DFT results

r2SCAN predicts that orthorhombic Y2Mg3Fe2 in Cmmm, No. 65 has a magnetic moment per atom of 0.00 μB per atom.
r2SCAN gives tetragonal Co4NiGa5 in P4/mmm, No. 123 a Drude plasma frequency of 4.06 eV, a vF,rms of 4.57 ×10⁵ m/s, a ρλ of 15.0 ×10⁻¹⁶ Ω m², a smallest intraband plasma frequency of 4.04 eV, a largest intraband plasma frequency of 4.09 eV and a ρλ product along the best axis of 14.9 ×10⁻¹⁶ Ω m².
r2SCAN predicts that triclinic ZnGa3ON3 in P1, No. 1 has a K/μ of 1.99, a speed of longitudinal sound waves of 6.99 km s⁻¹, a transverse sound velocity of 3.83 km s⁻¹, a mean sound velocity vm of 4.27 km s⁻¹, a Debye characteristic temperature of 563 K and a theoretical minimum κL of 1.6 W/mK.
r²SCAN+U predicts that rhombohedral LiCo(CO3)2 in R-3, No. 148 has a mn* parallel to the (001) plane of 5.6 m_0 and an electron effective mass me* along the c direction of 15 m_0.
r2SCAN gives trigonal V2Fe in P-3m1, No. 164 a bulk modulus B0 of 116 GPa.
r2SCAN gives CuAl2-type diiron boride an imaginary part of the dielectric constant due to interband transitions at 3 eV of 19 and an imaginary part of the dielectric constant due to interband transitions at 5 eV of 8.0.
r2SCAN predicts that hexagonal NdPdSb in P63/mmc, No. 194 has a mean imaginary part of the interband dielectric function from 800 to 2500 nm of 15.
r2SCAN predicts that tetragonal MgIr5Al4 in P4/mmm, No. 123 has a Drude plasma frequency of 5.19 eV, a vF,rms of 10.9 ×10⁵ m/s, a ρλ of 20.5 ×10⁻¹⁶ Ω m², a smallest intraband plasma frequency of 4.78 eV, a largest intraband plasma frequency of 5.38 eV and a ρλ product along the best axis of 18.8 ×10⁻¹⁶ Ω m².